DFT results

Q: What does GGA-PBEsol give for the band of the Si-Si stretch of SiH3 bonded to Si (one mode per cell) at the reacting site after the step Si2H6(g) → Si2H5* + H* (at the two atoms of one dimer (bare Si and bare C)) on clean Si(001)-2×1 (2.4 nm² cell) (remark: not checked against measurements; the product may have lower forms; rough, from few k-points)?
A: The total in-plane IR intensity per cell (both components added) is 35 km/mol.

Q: What does r²SCAN+rVV10 give for the band of the O-H stretch of weakly hydrogen-bonded OH bonded to Si (one mode per cell) at the reacting site before the step O-H* + SiH3(NiPr2) → O-SiH3* + HNiPr2 on hydroxylated α-cristobalite SiO$_{2}$(101) (single silanols, 4.9 OH/nm²) (cell area 1.6 nm²) (remark: not checked against measurements)?
A: The integrated IR absorption intensity per cell, polarised along the surface normal is 18 km/mol.